[r2SCAN+U] MnV2O7 in C2, no. 5: formation energy = -2.13 eV atom⁻¹